Simulation summary

a mean-field microkinetic model on optB88-vdW//rev-vdW-DF2 (worse than guessing on published processes) predicts that thermal ALD of CoAl on Al/Co-terminated CoAl(110) from Co(CH2CHCH2)(CO)3, then Al(CH3CH(CH2)CH3)3 (doses: 10 Pa for 2 s then 100 Pa for 10 s, with 5 s purges) (remark: this model missed its lab check; growth from the precursor alone may be false; the model has no sink for the precursor's carbon, so any that stays limits growth; no growth of CoAl, with solid C favoured; that may be false, as this functional puts deposition too far uphill) has a net Al deposition per ALD cycle at 200 °C of 0.00 atoms/nm², a net Co deposition per ALD cycle at 200 °C of 0.00 atoms/nm², a net Al deposition per ALD cycle at 300 °C of 0.00 atoms/nm², a net Co deposition per ALD cycle at 300 °C of 0.00 atoms/nm², a net Al deposition per ALD cycle at 400 °C of 0.00 atoms/nm² and a net Co deposition per ALD cycle at 400 °C of 0.00 atoms/nm².
a collision-limit estimate on CCSD(T)//PBE0-D3(BJ) with Lindemann falloff predicts that the gas-phase reaction RhI3 → RhI2 + I (remark: not checked against measurements; a large T1 diagnostic; the program warned about an electronic state; a ground state's spin is unsure; the products need a change of spin) has a log₁₀ kub (s⁻¹), upper bound at T = 300 °C and p(N2) = 100 Pa of -5.2.
HSE06 on r²SCAN geometries predicts that a Ga atom (neighbours O at 1.81, 1.86, 1.88 and 1.93 Å; nearest metal Zn at 2.93 Å; 4.47 Å from the defect) at an O vacancy (charge +1; the missing O was bonded to 3 Ga; nearest metals Ga at 1.9 Å, Ga at 2.1 Å, Ga at 2.2 Å, Zn at 2.9 Å and Ga at 3.0 Å) in amorphous Ga-Zn oxide (Ga:Zn = 5:1) (remark: a learned potential made the glass; it may ionize in a larger cell; this form is never the stable one in HSE06) has a s-orbital spin population in the atom's PAW sphere of 0.007 electrons, a p-orbital spin population in the atom's PAW sphere of 0.005 electrons and an on-site d spin population (PAW sphere) of 0.001 electrons.
rev-vdW-DF2//r²SCAN+rVV10 gives MoO2Cl2 adsorbed on a full inhibitor layer of acetylacetone (enol) (bound by Hacac + OH* → C5H7O2* + H2O; 3.0 per nm²) on hydroxylated m-ZrO2(-111) slab carrying 4.5 bridging OH per nm² (1.33 nm² cell) (remark: not checked against measurements) an adsorption energy for molecular (undissociated) adsorption, negative if favorable of -0.46 eV.
r²SCAN gives an O atom (bonded to 3 Ga; 3.53 Å from the defect) at interstitial H (charge -1; as H on metal; nearest metals Ga at 1.6 Å, Ga at 2.0 Å, Ga at 2.7 Å, Ga at 2.8 Å and Ga at 3.2 Å) in Ga2O3 in the amorphous phase (remark: such values missed their lab check; a learned potential made the glass; usually not the lowest form at this charge) a ¹⁷O quadrupolar coupling constant C_Q of 5.35 MHz and a quadrupolar asymmetry parameter ηQ of 0.56.
r²SCAN+rVV10 gives BCl3 on NH-terminated θ-TaN(0001), a complete NH layer occupying the next N sites (coverage 1.12 per nm², intact) (remark: an idealized termination; a bond of the surface opens) a surface deformation energy of 1.89 eV, an adsorbate strain energy (distortion/interaction analysis) of 3.36 eV, an adsorbate-surface interaction energy relative to the deformed fragments of -6.19 eV, an Ec^nl contribution to E_ads of -0.48 eV, a ZPE change on adsorption of 0.02 eV and a top harmonic vibrational wavenumber of the adsorbate of 966 1/cm.
LDA gives polar orthorhombic ZrO2 doped with 12.5% Ce (cation-site basis), dopant-ordered by filling adjacent cation planes perpendicular to the Pca2_1 c axis in turn (stress-free, Zr28Ce4O64 cell) a unit-cell dimension a of 5.241 Å, a b-axis lattice parameter of 5.075 Å and a cell length c of 5.087 Å.
rev-vdW-DF2 gives CH2OH(ads) → CHOH(ads) + H(ads) on Si-terminated tetragonal MoSi2(112) (remark: not checked against measurements; the surface itself rearranges) a reaction energy E_rxn, non-interacting separate adsorbates of 0.19 eV.
r²SCAN+rVV10 gives the reaction Ru(EtCp)2 → C14H17Ru* + H* (by C-H scission; Ru(EtCp)2 = bis(ethylcyclopentadienyl)ruthenium) at a full inhibitor layer of butanal (bound by butanal → C4H7O* + ½ H2; 5.9 per nm²), less one molecule per cell, on Mo (110), bare (1.54 nm² cell) (remark: not checked against measurements) a transition-state level, with the zero of energy at the separated reactants of 1.25 eV, an activation barrier from the adsorbed state of 1.95 eV, a transition-state destabilization by the inhibitor (positive if raised), inhibited minus uninhibited surface at their respective best sites of 4.34 eV and an adsorbed-product state energy with respect to the isolated reactants of 0.45 eV.
transition-state theory on r²SCAN+rVV10 (no better than guessing on published processes) gives the initial uptake of bis(ethylbenzene)molybdenum after the inhibitor acetylacetone (enol) (100 Pa; a layer with a one-molecule gap in each cell wherever it stays) on bare TiN(100) against amorphous SiO2 terminated by 4.1 OH per nm² (precursor at 10 Pa) (remark: this method missed its lab check on sticking probabilities; first steps on ideal surfaces, not a film's selectivity; one patch of a glass that a learned potential made; the limits are for a further step that takes 1 s or no time; the slab has a lower form; this approach missed its lab check on selectivity; uptake on SiO2 is rough; uptake on TiN(100) is rough) a lower limit of log10 of the uptake rate on TiN(100) over that on SiO2 at 150 °C of -14.3, a lower limit of log10 of the uptake rate on TiN(100) over that on SiO2 at 250 °C of -11.6, a lower limit of log10 of the uptake rate on TiN(100) over that on SiO2 at 350 °C of -9.7, a log10(r_TiN(100)/r_SiO2) upper bound (150 °C) of -12.9, a log10(r_TiN(100)/r_SiO2) upper bound (250 °C) of -7.8 and a log10(r_TiN(100)/r_SiO2) upper bound (350 °C) of -4.3.
r²SCAN+rVV10 gives N substituting for Zr in an isolated β-ZrNCl monolayer (remark: not checked against measurements) a formation energy when neutral (from N2 gas and hcp Zr) of 10.93 eV.
r²SCAN predicts that an excess Al atom dissolved in porous OSG (SiCOH) at two methyl groups per three Si (Fermi level at mid-gap) (remark: not checked against measurements; the glass is a bond-switching model) has an equilibrium charge state of 1 e.
ωB97M(2)//PBE0-D3(BJ) gives the gas-phase reaction Ti(CH2tBu)Cl3 → TiCl3 + CH2tBu a BDE at 298 K of 217.5 kJ/mol.
GGA-PBEsol predicts that the 4H polytype of SrHfO3 (stress-free) (remark: not checked against measurements; the 4H hexagonal cell's phonons weren't tested) has a total energy with respect to the perovskite phase of 622.6 meV per formula unit.
HSE06 on r²SCAN geometries predicts that a single Zn interstitial in amorphous SiOₓ, x = 1.5 (mean over cells' lowest sites) (remark: not checked against measurements; the glass is a bond-switching model) has a charge-state transition level (2+/0) referenced to the VBM of 0.85 eV.
transition-state theory on optB88-vdW//r²SCAN+rVV10 gives (1-ethyl-1,4-cyclohexadiene)(ethylbenzene)ruthenium adsorbed on a full inhibitor layer of trimethoxy(propyl)silane (bound by Si(nPr)(OMe)3 → SiC5H13O2* + CH3O*; 1.7 per nm²) on clean TiN (100) facet (1.78 nm² cell) (remark: not checked against measurements; its electronic state is in doubt; with estimated vibrations) a log10 of the first-order rate constant for molecular desorption in s⁻¹ at 150 °C of 9.8, a log10 of the first-order rate constant for molecular desorption in s⁻¹ at 250 °C of 11.6 and a log10 of the first-order rate constant for molecular desorption in s⁻¹ at 350 °C of 12.8.